{"formula": "a-SiO2 slab with 4.1 surface OH per nm²", "case": "reaction O-H* + Ru(cymene)(chd) → O-Ru(chd)(cymene·H)* (Ru(cymene)(chd) = (1,3-cyclohexadiene)(p-cymene)ruthenium), in-plane cell area 1.45 nm²", "xc": "ωB97M-V//r²SCAN+rVV10", "remark": "r2SCAN+rVV10 missed its lab check on barriers; a lower path may exist; one patch of a glass that a learned potential made; the reference surface relaxed to a lower form; the slab has a lower form", "saddle-point energy relative to the isolated reactants [eV]": 0.53}
{"formula": "amorphous HfO2 with 6.7 OH per nm²", "case": "reaction O-H* + HfCp(NMe2)3 → O-Hf(C5H5)(NMe2)2* + HNMe2 (HfCp(NMe2)3 = (cyclopentadienyl)tris(dimethylamido)hafnium) at a full inhibitor layer of butyl(dimethylamino)dimethylsilane (bound by SiMe2(nBu)(NMe2) + H* → SiC6H15* + C2H7N; 2.5 per nm²), less one molecule per cell,, 1.19 nm² cell", "xc": "r²SCAN+rVV10", "remark": "not checked against measurements; one patch of a glass that a learned potential made", "saddle-point energy relative to the isolated reactants [eV]": -0.02, "transition-state energy relative to the adsorbed state [eV]": 0.94, "change in transition-state energy due to the inhibitor (inhibited − uninhibited, most favorable site on each) [eV]": 1.71, "final-state energy with products adsorbed, relative to reactants at infinite separation [eV]": -0.83, "reaction energy from the separated reactants to the separated products [eV]": -0.90}
{"formula": "a-MgSiO3", "case": "reaction Mg-O + H2O → Mg-OH + H-O of one molecule with one Mg-O bond, site: one bond selected for low TS energy, length: 1.91 Å, attacked Mg neighbours: 5 O, leaving O neighbours: 1 Si + 2 Mg, angles to the bond at O: 88°, 170°", "xc": "r²SCAN+rVV10", "remark": "barely checked against measurements; a learned potential made the glass; other bonds change too; probably about 0.2 eV too low, to judge by coupled cluster on molecules; the search is unsure in glasses with a metal; the attacked bond doesn't fully break", "ΔE‡ (relative to the separated gas molecule and glass) [eV]": -0.87}
{"formula": "clean Mo(110)", "case": "reaction MoOCl4 → MoOCl3* + Cl* at a full inhibitor layer of butanal (bound by butanal → C4H7O* + ½ H2; 5.9 per nm²), in-plane cell area 1.54 nm²", "xc": "rev-vdW-DF2//r²SCAN+rVV10", "remark": "not checked against measurements; an unconfirmed saddle; the inhibitors move aside, over an unknown barrier", "saddle-point energy relative to the isolated reactants [eV]": 0.42}
{"formula": "clean Ru(0001)", "case": "reaction Hf(MeCp)2Me(OMe) → C14H19HfO* + H* (by C-H scission; Hf(MeCp)2Me(OMe) = methoxo(methyl)bis(methylcyclopentadienyl)hafnium) at a full inhibitor layer of 3-hexyne (bound by hexyne → C6H9* + ½ H2; 3.2 per nm²), less one molecule per cell,, in-plane cell area 1.57 nm²", "xc": "rev-vdW-DF2//r²SCAN+rVV10", "remark": "not checked against measurements", "saddle-point energy relative to the isolated reactants [eV]": 0.50, "transition-state energy relative to the adsorbed state [eV]": 1.02, "change in transition-state energy due to the inhibitor (inhibited − uninhibited, most favorable site on each) [eV]": 2.23, "final-state energy with products adsorbed, relative to reactants at infinite separation [eV]": -0.07}
{"formula": "phosphosilicate glass with one P to eight Si (modelled as Si32P4O74)", "case": "reaction P-O + NH3 → P-NH2 + H-O of one molecule with one P-O bond, at one 1.57 Å bond picked as typical, with the attacked P bonded to 4 O, and the leaving O to 1 P and 1 Si at an angle of 134° to the bond", "xc": "r²SCAN on r²SCAN+rVV10 geometries", "remark": "barely checked against measurements; the glass is a bond-switching model; probably about 0.2 eV too low, to judge by coupled cluster on molecules; the highest of 2 saddles; the H passes by way of another atom; a higher saddle may lie on the way", "ΔE‡ (relative to the separated gas molecule and glass) [eV]": 1.64, "barrier to reaction from the molecule's energetically most favourable state beside the bond [eV]": 1.86}
{"formula": "a-Si3N4 with an areal density of 4.3 per nm² for NH2 and 4.3 per nm² for NH", "case": "reaction N-H* + Hf(NMe2)4 → N-Hf(NMe2)3* + HNMe2 (Hf(NMe2)4 = tetrakis(dimethylamido)hafnium) at a full inhibitor layer of acetic acid (bound by AcOH + NH2* → C2H3O2* + NH3; 4.3 per nm²), in-plane cell area 1.16 nm²", "xc": "optB88-vdW//r²SCAN+rVV10", "remark": "not checked against measurements; its edge-sharing tetrahedra may be unusually reactive; one patch of a glass that a learned potential made; the slab has a lower form", "saddle-point energy relative to the isolated reactants [eV]": 0.24, "transition-state energy relative to the adsorbed state [eV]": 1.33, "change in transition-state energy due to the inhibitor (inhibited − uninhibited, most favorable site on each) [eV]": 1.18, "final-state energy with products adsorbed, relative to reactants at infinite separation [eV]": -0.13, "reaction energy from the separated reactants to the separated products [eV]": -0.29}
{"formula": "fluorine-doped silicate glass (SiOF) with 7 at% F (Si36F8O68 supercell)", "case": "reaction Si-F + NH3 → Si-NH2 + HF of one molecule with one Si-F bond, one bond (1.58 Å) selected as representative, nearest neighbors of the attacked Si: F 1.58 Å, O 1.61 Å, O 1.61 Å, O 1.61 Å, leaving F bonded to 1 Si", "xc": "r²SCAN on r²SCAN+rVV10 geometries", "remark": "barely checked against measurements; the glass is a bond-switching model; probably about 0.2 eV too low, to judge by coupled cluster on molecules", "ΔE‡ (relative to the separated gas molecule and glass) [eV]": 1.00, "barrier to reaction from the molecule's energetically most favourable state beside the bond [eV]": 1.34}
{"formula": "hydroxylated ZrO2(-111) in the monoclinic phase, with 4.5 bridging OH/nm²", "case": "reaction BuSH → SBu* + H* (by S-H scission; BuSH = butanethiol), in-plane cell area 1.33 nm²", "xc": "HSE06-D3(BJ)//r²SCAN+rVV10", "remark": "r2SCAN+rVV10 missed its lab check on barriers", "saddle-point energy relative to the isolated reactants [eV]": -1.17}
{"formula": "clean Cu(111)", "case": "reaction [C4H9O3P]H* + Hf(NMe2)4 → [C4H9O3P]Hf(NMe2)3* + HNMe2 (Hf(NMe2)4 = tetrakis(dimethylamido)hafnium) at a full inhibitor layer of butylphosphonic acid (bound by BuPO3H2 → PC4H10O3* + ½ H2; 5.4 per nm²), less one molecule per cell,, in-plane cell area 1.48 nm²", "xc": "r²SCAN+rVV10", "remark": "not checked against measurements; the reference layer relaxed to a lower form", "saddle-point energy relative to the isolated reactants [eV]": 0.59, "transition-state energy relative to the adsorbed state [eV]": 1.14, "final-state energy with products adsorbed, relative to reactants at infinite separation [eV]": 0.52, "reaction energy from the separated reactants to the separated products [eV]": 0.03}
{"formula": "amorphous Al2O3 with 7.2 OH per nm²", "case": "reaction [C6H5O]* + MoO2Cl2 → Cl* + [C6H5O]MoO2Cl at a full inhibitor layer of phenol (bound by phenol + OH* → C6H5O* + H2O; 3.6 per nm²), less one molecule per cell,, 1.11 nm² cell", "xc": "r²SCAN+rVV10", "remark": "not checked against measurements; one patch of a glass that a learned potential made; the slab has a lower form; the top may be a constrained point on the way into the layer", "saddle-point energy relative to the isolated reactants [eV]": -0.04}
{"formula": "clean NiAl(110)", "case": "reaction [C6H6N]* + MoCl5 → Cl* + [C6H6N]MoCl4 at a full inhibitor layer of aniline (bound by aniline → C6H6N* + ½ H2; 4.3 per nm²), in-plane cell area 0.92 nm²", "xc": "r²SCAN+rVV10", "remark": "not checked against measurements; a lower path may exist; from a constrained structure, not a true saddle; the top may be a constrained point on the way into the layer", "saddle-point energy relative to the isolated reactants [eV]": 0.89}
{"formula": "model native oxide of Mo: a-MoO3, 4.1 OH nm⁻²", "case": "reaction O-H* + HfCl4 → O-HfCl3* + HCl at a full inhibitor layer of 3-hexyne (bound by hexyne + H* → C6H11*; 2.7 per nm²), less one molecule per cell,, in-plane cell area 1.46 nm²", "xc": "optB88-vdW//r²SCAN+rVV10", "remark": "not checked against measurements; a surface atom is drawn up, over an unknown barrier; from a constrained structure, not a true saddle; one patch of a glass that a learned potential made; the products lie above the transition state", "saddle-point energy relative to the isolated reactants [eV]": -0.83, "change in transition-state energy due to the inhibitor (inhibited − uninhibited, most favorable site on each) [eV]": -0.17}
{"formula": "clean W(110)", "case": "reaction [C2H5O]* + Ru(tmm)(CO)3 → [C2H5O]Ru(tmm)(CO)2* + CO (Ru(tmm)(CO)3 = tricarbonyl(trimethylenemethane)ruthenium) at a full inhibitor layer of ethanol (bound by EtOH → C2H5O* + ½ H2; 6.7 per nm²), less one molecule per cell,, in-plane cell area 1.48 nm²", "xc": "r²SCAN+rVV10", "remark": "not checked against measurements; from a constrained structure, not a true saddle; the reference layer relaxed to a lower form", "saddle-point energy relative to the isolated reactants [eV]": 3.88, "transition-state energy relative to the adsorbed state [eV]": 4.30}
{"formula": "a-TiO2 slab with 4.1 surface OH per nm²", "case": "reaction O-H* + MoO2(acac)2 → O-MoO2(acac)* + Hacac (MoO2(acac)2 = bis(acetylacetonato)dioxomolybdenum), in-plane cell area 1.46 nm²", "xc": "optB88-vdW//r²SCAN+rVV10", "remark": "r2SCAN+rVV10 missed its lab check on barriers; a lower path may exist; one patch of a glass that a learned potential made; the saddle may be that of another motion", "saddle-point energy relative to the isolated reactants [eV]": -1.04}
{"formula": "a-Ta2O5 slab with 4.7 surface OH per nm²", "case": "reaction O-H* + HfCl4 → O-HfCl3* + HCl at a full inhibitor layer of bis(dimethylamino)dimethylsilane (bound by SiMe2(NMe2)2 + H* → SiC4H12N* + C2H7N; 3.1 per nm²), less one molecule per cell,, in-plane cell area 1.27 nm²", "xc": "ωB97M-V//r²SCAN+rVV10", "remark": "not checked against measurements; one patch of a glass that a learned potential made; other bonds change too; the slab has a lower form", "saddle-point energy relative to the isolated reactants [eV]": -0.36, "change in transition-state energy due to the inhibitor (inhibited − uninhibited, most favorable site on each) [eV]": 1.01, "reaction energy from the separated reactants to the separated products [eV]": -0.33}
{"formula": "hydrogenated amorphous silicon carbide (SiC:H) with 42% H (modelled as Si40C44H60)", "case": "reaction Si-C + HF → Si-F + H-C of one molecule with one Si-C bond, at one 1.9 Å bond picked for a low transition state, with the attacked Si bonded to 4 C, and the leaving C to 4 Si at angles of 86°, 121° and 122° to the bond", "xc": "PBE0-D3(BJ) on r²SCAN+rVV10 geometries", "remark": "barely checked against measurements; the glass is a bond-switching model; probably about 0.2 eV too low, to judge by coupled cluster on molecules", "ΔE‡ (relative to the separated gas molecule and glass) [eV]": 0.68, "barrier to reaction from the molecule's energetically most favourable state beside the bond [eV]": 1.01}
{"formula": "OSG network (SiCOH) of composition Si27C18O45H54 with 1.5 silicon atoms per CH3 group", "case": "reaction Si-O + HCl → Si-Cl + H-O of one molecule with one Si-O bond, minimum over the sampled bonds of this type", "xc": "r²SCAN+rVV10", "remark": "barely checked against measurements; the glass is a bond-switching model; probably about 0.2 eV too low, to judge by coupled cluster on molecules", "ΔE‡ (relative to the separated gas molecule and glass) [eV]": 0.74}
{"formula": "Si36O75H6 model of amorphous SiO2 with a 1:6 OH-to-Si ratio", "case": "reaction Si-O + H2 → Si-H + H-O of one molecule with one Si-O bond, attack on the Si of an SiO4 unit at one 1.64 Å bond chosen for a low saddle point, leaving O shared by 2 Si with a bridging angle of 120°", "xc": "r²SCAN+rVV10", "remark": "barely checked against measurements; the glass is a bond-switching model; probably about 0.2 eV too low, to judge by coupled cluster on molecules", "ΔE‡ (relative to the separated gas molecule and glass) [eV]": 2.13, "barrier to reaction from the molecule's energetically most favourable state beside the bond [eV]": 2.26}
{"formula": "borophosphosilicate glass with three B and two P to 14 Si (modelled as Si28B6P4O75)", "case": "reaction Si-O + HF → Si-F + H-O of one molecule with one Si-O bond, at one 1.61 Å bond picked for a low product, with the attacked Si bonded to 4 O, and the leaving O to 1 B and 1 Si at an angle of 130° to the bond", "xc": "r²SCAN on r²SCAN+rVV10 geometries", "remark": "barely checked against measurements; the glass is a bond-switching model; probably about 0.2 eV too low, to judge by coupled cluster on molecules", "ΔE‡ (relative to the separated gas molecule and glass) [eV]": 1.26, "barrier to reaction from the molecule's energetically most favourable state beside the bond [eV]": 1.44}
{"formula": "a-Si4O5N2", "case": "reaction Si-N + NH3 → Si-NH2 + H-N of one molecule with one Si-N bond, attack at the Si of one SiN4 unit, 1.71 Å bond taken as typical, leaving N shared by 3 Si at 113° and 129° to this bond", "xc": "PBE0-D3(BJ) on r²SCAN+rVV10 geometries", "remark": "barely checked against measurements; a learned potential made the glass; other bonds change too; probably about 0.2 eV too low, to judge by coupled cluster on molecules; the attacked bond doesn't fully break", "ΔE‡ (relative to the separated gas molecule and glass) [eV]": 2.04}
{"formula": "native copper oxide modeled as Cu2O(100) with 5.6 bridging OH nm⁻²", "case": "reaction O-H* + HfCpCl3 → O-HfCl3* + CpH (HfCpCl3 = trichloro(cyclopentadienyl)hafnium), in-plane cell area 1.43 nm²", "xc": "HSE06-D3(BJ)//r²SCAN+rVV10", "remark": "r2SCAN+rVV10 missed its lab check on barriers", "saddle-point energy relative to the isolated reactants [eV]": -0.44}
{"formula": "clean TiN(100)", "case": "reaction Mo(MeCp)(CO)2(NO) → O* + C8H7MoNO2* (Mo(MeCp)(CO)2(NO) = dicarbonyl(methylcyclopentadienyl)(nitrosyl)molybdenum) at a full inhibitor layer of acetic acid (bound by AcOH → C2H3O2* + ½ H2; 5.6 per nm²), in-plane cell area 1.78 nm²", "xc": "rev-vdW-DF2//r²SCAN+rVV10", "remark": "not checked against measurements; the top may be a constrained point on the way into the layer", "saddle-point energy relative to the isolated reactants [eV]": 3.57, "change in transition-state energy due to the inhibitor (inhibited − uninhibited, most favorable site on each) [eV]": 5.33}
{"formula": "amorphous hydrogenated silicon carbonitride (a-SiCN:H) containing 39 at.% hydrogen (Si36N22C28H54 model)", "case": "reaction Si-H + CH3OH → Si-OCH3 + H2 of one molecule with one Si-H bond, single site chosen for low TS energy, bond length: 1.49 Å, attacked Si coordination: 1 H + 2 N + 1 C, leaving H coordination: 1 Si", "xc": "PBE0-D3(BJ) on r²SCAN+rVV10 geometries", "remark": "barely checked against measurements; the glass is a bond-switching model; other bonds change too; probably about 0.2 eV too low, to judge by coupled cluster on molecules", "ΔE‡ (relative to the separated gas molecule and glass) [eV]": 1.19, "barrier to reaction from the molecule's energetically most favourable state beside the bond [eV]": 1.76}